Simulation summary

ScSe/ZnO (10-10); r2SCAN; interface energy: -2.69 J/m²
Al<sub>x</sub>Ga<sub>1−x</sub>N (x = 0.5625)/Al<sub>x</sub>Ga<sub>1−x</sub>N (x = 0.1875), coherently strained to (0001)-oriented GaN; HSE06 + SOC (remark: this method failed a lab check: barrier for holes); hole barrier from the first layer into the second: -0.205 eV
TaSi<sub>2</sub> (10-10) on MgSe<sub>2</sub> (100); r2SCAN+rVV10 with HSE06 band edges (remark: this method failed a lab check: a barrier's change between two metals on one substrate); electron barrier: 0.82 eV; hole barrier: 1.85 eV
In(101) on TiSi(210) (FeB structure); r2SCAN+rVV10; work of separation: 1.50 J/m²; work of adhesion (at most twice the metal's surface energy): 1.03 J/m²; contact angle: 0 degrees; spacing: 2.09 Å
Mo<sub>2</sub>C (010)/V<sub>2</sub>AlC (0001) interface; r2SCAN+rVV10; work of separation: 5.31 J/m²; shortest distance across: 2.04 Å; contact potential: -0.52 eV
CuAlTe<sub>2</sub> (110) grown on CuInSe<sub>2</sub> (110), coincidence cell 3; HSE06 (remark: this method missed its lab check); valence offset (film less substrate): 0.21 eV; conduction offset (film less substrate): 1.58 eV
Pnma Co2Si(001) on Pnma LaYO3(001); r2SCAN+rVV10 (remark: this method failed a lab check: work of separation); work of separation: 2.03 J/m²
tetragonal HfO<sub>2</sub> (100) grown on cubic CdSe (110); r2SCAN+rVV10 with HSE06 band edges; valence offset (film less substrate): -2.50 eV; conduction offset (film less substrate): 2.41 eV